Calculated properties

compound & space group & theory & electronic DOS in a window of about ±0.2 eV centered on the Fermi energy [states/eV per atom] & elastic constant C$_{11}$ [GPa] & elastic constant C$_{12}$ [GPa] & elastic constant C$_{13}$ [GPa] & elastic constant C$_{33}$ [GPa] & elastic constant C$_{44}$ [GPa] \\
\hline
PbSi4C4Sn & P3m1 & r2SCAN meta-GGA & 0.150 & 287.0 & 76.47 & 10.90 & 176.3 & -5.19 \\